Task: estimate the transition-state theory on r²SCAN+rVV10 result for the reaction Ru(tmm)(CO)3 → Ru(tmm)(CO)2* + CO* (Ru(tmm)(CO)3 = tricarbonyl(trimethylenemethane)ruthenium) at a full inhibitor layer of ethanol (bound by EtOH → C2H5O* + ½ H2; 4.7 per nm²) on bare Cu(111) (1.48 nm² cell, gas at 10 Pa) (remark: not checked against measurements; the inhibitors move aside, over an unknown barrier; the top may be a constrained point on the way into the layer; with estimated vibrations).
Answer: Arrhenius activation energy referenced to the adsorbed state at 250 °C 0.97 eV, log10 of the attempt frequency for reaction from the adsorbed state in s⁻¹ at 250 °C 13.0, log k (base 10, k in s⁻¹) for the surface reaction from the adsorbed state at 250 °C 3.7, log10(k_rev/s⁻¹) at 250 °C 8.2 and base-10 logarithm of the per-site forward rate in s⁻¹ at 250 °C, assuming no reverse reaction -7.0

Q: What does r²SCAN-D4//ωB97X-D3(BJ) give for the gas-phase dissociative electron attachment e⁻ + HiPr-amd → CH3CHNC(CH3)NHCH(CH3)2⁻ + CH3 (parent molecule: N,N'-diisopropylacetamidine) (remark: not checked against measurements)?
A: The thermochemical reaction threshold ΔE(0 K) is 2.81 eV.

Task: estimate the ωB97M-V//r²SCAN+rVV10 result for an inhibitor layer of butanethiol (bound by BuSH + NH2* → C4H9S* + NH3) on NH2/OH/NH-terminated amorphous Si2N2O (1.7, 3.4 and 3.4 groups/nm², respectively) (lateral cell area: 1.18 nm²) (remark: r2SCAN+rVV10 missed its lab check on layers' densities and losses; another form might fill its gaps; one patch of a glass that a learned potential made; the slab has a lower form; this layer may not form).
Answer: differential reaction energy per molecule between coverages of 0.8 and 1.7 nm⁻² -0.18 eV

Task: estimate the rev-vdW-DF2 result for SF4 adsorbate on the clean (111) surface of iridium (molecular adsorption, coverage 0.98 nm⁻²) (remark: the same calculation in r2SCAN+rVV10 missed its lab check; at best metastable, as a reacted form is lower in r2SCAN+rVV10).
Answer: adsorption energy, negative when adsorption is favourable -0.51 eV

Task: estimate the DFT-HSE06 result for free-standing 2H-MoSe2 monolayer with Pd at the Mo site (remark: the spin is unsure; may be a broken-symmetry spin state; such sites, shapes and spins missed their lab check).
Answer: total spin magnetisation (q = 0) 0.0 μB

Task: estimate the ωB97M-V/SMD//B3LYP-D4 result for H3O⁺-assisted cleavage of the Si–O bond by HF in water for the Si(OSiH3)3-OSiH3 cluster model of SiO2 (associative reaction path, 1 M etchant as a preformed complex, 3 added explicit waters) (remark: this method missed its lab check).
Answer: electronic energy ΔE of the prereaction complex referenced to the free reactants -32.0 kJ mol⁻¹, E_elec rel. to isolated reactants (TS1, Si-F formation, 2 × H transfer) -7.6 kJ mol⁻¹, E_el(INT1, adduct) − E_el(separated reactants) -25.6 kJ mol⁻¹, electronic energy change from the isolated reactants to transition state 2 (hydrogen transfer) -24.7 kJ mol⁻¹, electronic energy of the second intermediate (adduct) relative to the isolated reactants -29.4 kJ mol⁻¹ and electronic energy change from the separated reactants to transition state 3 (Si-O bond dissociation) -27.7 kJ mol⁻¹

Task: estimate the DFT-HSE06 result for O-deficient site (V_O) with added N close to the a-SiO2/a-InGaZnO4 interface (d_int = 1.3 Å (in a-InGaZnO4, from interface #1)) (remark: one site in one model; a lower structure may be missing; the passivant doesn't stay bonded at the defect; includes a wider rearrangement of the stack; an unsure charge correction; not checked against measurements).
Answer: passivation reaction energy referenced to N2 molecules, with the Fermi level at mid-gap of amorphous InGaZnO4 (negative = exothermic) 2.56 eV and reaction energy for passivating the defect with NH3 and liberating 3/2 H2, Fermi level at the middle of the amorphous InGaZnO4 band gap (exothermic negative) 3.67 eV

Q: What does ωB97M-V/SMD//B3LYP-D4 with 12 explicit outer waters give for the aqueous half-reaction [VO2F2]⁻ + H2O + H⁺ + e⁻ ⇌ [VOF2(OH)(H2O)]⁻ (remark: the method's mean absolute error on like measurements is 0.19 V)?
A: The standard half-cell reduction potential versus SHE is 1.15 V.